Formula & System & Theory & Remark & Result \\
\hline
low-cristobalite SiO$_{2}$ (101) facet terminated by single silanols at 4.9/nm² & C atom (in C6H17HfN2; bonded to 3 H and N; 3.2 Å above the adsorbate-free surface's top heavy atom) of the adsorbed product of the step O-Hf(NEtMe)3* + H2 → O-HfH(NEtMe)2* + HNEtMe (earlier: Hf(NEtMe)4 binds at O-H and loses NEtMe as HNEtMe), coverage 0.61 per nm² & HSE06 ΔSCF on r²SCAN+rVV10 geometries & its lab check passed, but had no case like this; the product may have lower forms & C 1s BE (vs. E$_{vac}$ of the adsorbate-free surface, one-point calibration to experiment) 291.20 eV \\
O(2×2)/Ru(0001) surface with hcp-site O at 1/4 ML coverage & C atom (bonded to 3 H and N; one of 3 alike) of intact adsorbed NMe3, coverage 0.99 per nm² & PBEsol ΔSCF on r²SCAN+rVV10 geometries & its lab check passed, but had no case like this & carbon 1s electron binding energy below the Fermi level after calibration against a single experimental peak 285.23 eV \\
fluorinated monoclinic HfO2(-111), with 18.3 F per nm² & C atom (bonded to H and 2 C; one of 5 alike) of intact adsorbed aniline, coverage 0.76 per nm² & r²SCAN ΔSCF on r²SCAN+rVV10 geometries & its lab check passed, but had no case like this; the surface is metastable, as it has a lower form; a bond of the surface opens & C 1s BE (vs. E$_{vac}$ of the adsorbate-free surface, one-point calibration to experiment) 290.76 eV \\
bare Mo(110) surface & C atom (bonded to 3 H and C; one of 3 alike) of intact adsorbed GaEt3, coverage 0.89 per nm² & RPBE ΔSCF on r²SCAN+rVV10 geometries & its lab check passed, but had no case like this; at best metastable, as a reacted form is lower & carbon 1s electron binding energy below the Fermi level after calibration against a single experimental peak 284.64 eV \\